Simulation summary

MgInGa4Se8 [F-43m]
functional: HSE06
ν$_{H}$: 0.386

NbW2Pd3 [P4/mmm]
functional: PBEsol
ν$_{H}$: 0.308
longitudinal wave speed c$_{L}$ in a polycrystal: 5.342 km/s
polycrystalline transverse sound velocity: 2.813 km/s
elastic Debye temperature θ$_{D}$: 378.5 K

intermetallic TaNbMo$_{2}$ [No. 225]
functional: PBEsol
ν$_{H}$: 0.338
longitudinal wave speed c$_{L}$ in a polycrystal: 5.492 km/s
polycrystalline transverse sound velocity: 2.717 km/s
elastic Debye temperature θ$_{D}$: 358.1 K

intermetallic Nb$_{3}$Ru [No. 223]
functional: PET-OMAD-S (machine-learned potential)
ν$_{H}$: 0.333
longitudinal wave speed c$_{L}$ in a polycrystal: 5.513 km/s
polycrystalline transverse sound velocity: 2.760 km/s
elastic Debye temperature θ$_{D}$: 360.9 K

calcium silicofluoride [Fm-3m]
functional: vdW-DF-cx
ν$_{H}$: 0.323
longitudinal wave speed c$_{L}$ in a polycrystal: 6.375 km/s
polycrystalline transverse sound velocity: 3.258 km/s
elastic Debye temperature θ$_{D}$: 434.9 K

intermetallic NbPtGa [No. 216]
functional: PBEsol
ν$_{H}$: 0.327
longitudinal wave speed c$_{L}$ in a polycrystal: 5.038 km/s
polycrystalline transverse sound velocity: 2.554 km/s
elastic Debye temperature θ$_{D}$: 325.7 K

VRhSn [F-43m]
functional: PBEsol
ν$_{H}$: 0.364
longitudinal wave speed c$_{L}$ in a polycrystal: 5.216 km/s
polycrystalline transverse sound velocity: 2.409 km/s
elastic Debye temperature θ$_{D}$: 309.1 K

Zr$_{2}$CuP (zirconium copper phosphide) [No. 38]
functional: PBEsol
ν$_{H}$: 0.259
longitudinal wave speed c$_{L}$ in a polycrystal: 6.350 km/s
polycrystalline transverse sound velocity: 3.622 km/s
elastic Debye temperature θ$_{D}$: 469.4 K

intermetallic NbIrPb [No. 216]
functional: PBEsol
ν$_{H}$: 0.349
longitudinal wave speed c$_{L}$ in a polycrystal: 4.360 km/s
polycrystalline transverse sound velocity: 2.098 km/s
elastic Debye temperature θ$_{D}$: 257.1 K

FeSi [Pm-3m]
functional: r2SCAN
ν$_{H}$: 0.291
longitudinal wave speed c$_{L}$ in a polycrystal: 8.058 km/s
polycrystalline transverse sound velocity: 4.372 km/s
elastic Debye temperature θ$_{D}$: 670.7 K
measured: FeSi (P213): Debye temperature 520 K

intermetallic Mo$_{2}$PtNi [No. 25]
functional: PBEsol
ν$_{H}$: 0.305
longitudinal wave speed c$_{L}$ in a polycrystal: 5.836 km/s
polycrystalline transverse sound velocity: 3.089 km/s
elastic Debye temperature θ$_{D}$: 427.3 K

antifluorite Na2Se [Fm-3m]
functional: PBEsol
ν$_{H}$: 0.251
longitudinal wave speed c$_{L}$ in a polycrystal: 4.145 km/s
polycrystalline transverse sound velocity: 2.389 km/s
elastic Debye temperature θ$_{D}$: 267.4 K

MgLuPdAg [F-43m]
functional: PBEsol
ν$_{H}$: 0.366
longitudinal wave speed c$_{L}$ in a polycrystal: 3.738 km/s
polycrystalline transverse sound velocity: 1.717 km/s
elastic Debye temperature θ$_{D}$: 217.0 K

intermetallic CrFe$_{5}$Pd$_{4}$ [No. 65]
functional: PBEsol
remark: doubtful
ν$_{H}$: 0.343
longitudinal wave speed c$_{L}$ in a polycrystal: 5.299 km/s
polycrystalline transverse sound velocity: 2.592 km/s
elastic Debye temperature θ$_{D}$: 372.8 K

CuHf$_{3}$N$_{4}$ (copper hafnium nitride) [No. 221]
functional: PBEsol
ν$_{H}$: 0.264
longitudinal wave speed c$_{L}$ in a polycrystal: 6.233 km/s
polycrystalline transverse sound velocity: 3.530 km/s
elastic Debye temperature θ$_{D}$: 526.1 K

MgScInAl [Pmmm]
functional: PBEsol
ν$_{H}$: 0.197
longitudinal wave speed c$_{L}$ in a polycrystal: 5.630 km/s
polycrystalline transverse sound velocity: 3.458 km/s
elastic Debye temperature θ$_{D}$: 420.1 K

Y$_{3}$InO (yttrium indium oxide) [No. 221]
functional: BEEF-vdW
ν$_{H}$: 0.260
longitudinal wave speed c$_{L}$ in a polycrystal: 4.883 km/s
polycrystalline transverse sound velocity: 2.781 km/s
elastic Debye temperature θ$_{D}$: 327.9 K

MgY3O [Pm-3m]
functional: N12
ν$_{H}$: 0.190
longitudinal wave speed c$_{L}$ in a polycrystal: 5.736 km/s
polycrystalline transverse sound velocity: 3.550 km/s
elastic Debye temperature θ$_{D}$: 416.7 K

intermetallic W$_{2}$Rh [No. 227]
functional: HSE06
ν$_{H}$: 0.356
longitudinal wave speed c$_{L}$ in a polycrystal: 4.809 km/s
polycrystalline transverse sound velocity: 2.271 km/s
elastic Debye temperature θ$_{D}$: 302.3 K

LuRu$_{3}$B (lutetium ruthenium boride) [No. 221]
functional: PBEsol
ν$_{H}$: 0.300
longitudinal wave speed c$_{L}$ in a polycrystal: 5.545 km/s
polycrystalline transverse sound velocity: 2.964 km/s
elastic Debye temperature θ$_{D}$: 408.6 K

VCr$_{3}$B$_{8}$ (vanadium chromium boride) [No. 191]
functional: PBEsol
ν$_{H}$: 0.224
longitudinal wave speed c$_{L}$ in a polycrystal: 9.777 km/s
polycrystalline transverse sound velocity: 5.831 km/s
elastic Debye temperature θ$_{D}$: 982.6 K

ScCu5 [F-43m]
functional: PBEsol
ν$_{H}$: 0.340
longitudinal wave speed c$_{L}$ in a polycrystal: 5.168 km/s
polycrystalline transverse sound velocity: 2.545 km/s
elastic Debye temperature θ$_{D}$: 361.9 K

intermetallic MgYIr$_{4}$ [No. 216]
functional: PBEsol
ν$_{H}$: 0.352
longitudinal wave speed c$_{L}$ in a polycrystal: 4.630 km/s
polycrystalline transverse sound velocity: 2.211 km/s
elastic Debye temperature θ$_{D}$: 288.6 K

Hf$_{3}$TaC (hafnium tantalum carbide) [No. 221]
functional: PBEsol
ν$_{H}$: 0.277
longitudinal wave speed c$_{L}$ in a polycrystal: 4.575 km/s
polycrystalline transverse sound velocity: 2.542 km/s
elastic Debye temperature θ$_{D}$: 323.3 K